Calculated properties

solid Cr(C7H5F3)(C7H5N) (C7H5F3 has SMILES FC(F)(F)c1ccccc1, C7H5N has SMILES N#Cc1ccccc1), molecular crystal, sp. gr. P21/c, Z(primitive) = 4 by rev-vdW-DF2 (remark: this method missed its lab check on differences between like compounds) → change in zero-point energy on sublimation -2.9 kJ/mol
sublimation 1/2 In2(C2H6NO)2(Et)4(s) → InC6H16NO(g) (C2H6NO has SMILES NCC[O-]), molecular solid, P21/c, 2 f.u. per primitive cell, assumed isostructural with the aluminum analogue by rev-vdW-DF2 (remark: this method missed its lab check on differences between like compounds) → change in zero-point energy on sublimation -2.9 kJ/mol
the sublimation 1/2 Al2(C6H14NO)2(Me)4(s) → AlC8H20NO(g) (C6H14NO has SMILES CC(C)N([O-])C(C)C), molecular crystal, space group P-1, 1 formula unit per primitive cell by rev-vdW-DF2 (remark: this method missed its lab check on differences between like compounds) → change in zero-point energy on sublimation -4.7 kJ/mol
solid Os(C9H12)(acac)2 (C9H12 has SMILES C1=CC2CC=CC(C1)C2), molecular solid, P-1, 2 f.u. per primitive cell, assumed isostructural with the ruthenium analogue by rev-vdW-DF2 (remark: this method missed its lab check on differences between like compounds) → change in zero-point energy on sublimation -3.9 kJ/mol